Ca$_{3}$Mg$_{7}$Cu$_{4}$ (C2/m, monoclinic)
functional: r2SCAN
Cu 3d orbital occupancy per atom: 9.9
normalized first moment of the occupied Cu 3d projected density of states about E$_{F}$: -3.02 eV

HfTi$_{2}$Ru$_{3}$ (P4/mmm, tetragonal)
functional: r2SCAN
electric field gradient V$_{zz}$ at Hf: 0.79 ×10²¹ V/m²
EFG asymmetry parameter η at the Hf site: 0.00
magnitude of C$_{Q}$(Hf): 64.1 MHz
highest ν$_{NQR}$(Hf): 13.7 MHz
electric field gradient V$_{zz}$ at Ti: -0.27 ×10²¹ V/m²
EFG asymmetry parameter η at the Ti site: 0.00

CoAu$_{5}$Zn$_{6}$ (C2/m, monoclinic)
functional: r2SCAN
enthalpy of formation: -0.17 eV per atom

Pd$_{3}$Zn$_{3}$Si (R$\bar{3}$m, rhombohedral)
functional: r2SCAN
resistivity × MFP, worst axis: 12.3 ×10⁻¹⁶ Ω m²